Calculations on YHBrI [P6_3mc, #186] (at 3 GPa) with GW (G₀W₀@HSE06) yield a theoretical VBM–CBM gap of 4.88 eV. Calculations on strontium metaphosphate (SrP2O6) [P-31m, #162] with r2SCAN+D4 yield an electron effective mass m* of 0.54 m_0. Calculations on the Pt-Cu-Ag compound Pt2Cu5Ag [I4/mmm, #139] with PET-OMAD-S (machine-learned potential) yield a compression modulus of 169 GPa. With GGA-PBEsol, we obtain for Cd2SnPbBi4 [I-4] a mean atomic volume of 38.2 Å3/atom.